Simulation summary

| Crystal | Space group | Theory | Enthalpy of formation [eV atom⁻¹] | experimental value |
|---|---|---|---|---|
| Na6Sr4CaCdIn6O18 | #5 | r2SCAN | -2.15 | - |
| Au2AlO2 | #164 | r2SCAN | -1.49 | - |
| Ca2NiO3Br | #129 | r2SCAN+rVV10 | -2.31 | - |
| CoGa | P213 | PBEsol | -0.24 | CoGa (B2, Pm-3m): formation enthalpy -71 kJ/mol |
| YZnAsS | #160 | HSE06+D3 | -1.34 | - |
| PbTi2O6 | #60 | r2SCAN+rVV10 | -2.59 | - |
| CsTa8Te12 | #2 | vdW-DF-cx | -0.38 | - |
| Li4Mg2GeSi3Te4S8 | P1 | r2SCAN | -0.92 | - |
| Sr17Ti14O45 | #38 | r2SCAN+U | -3.40 | - |
| cubic perovskite RbCdF3 | - | r2SCAN | -2.71 | - |
| CaY2Be2P4ON10 | #100 | r2SCAN | -1.41 | - |
| Er2RhSi2B | #70 | r2SCAN+rVV10 | -0.83 | - |
| Ba2AgO3 | Pbcm | r2SCAN | -2.03 | - |
| CaFe2B4 | #71 | r2SCAN | -0.14 | - |
| SrCu2SiSe4 | #121 | r2SCAN | -0.84 | - |
| SnGe2O6 | #136 | r2SCAN+rVV10 | -1.88 | - |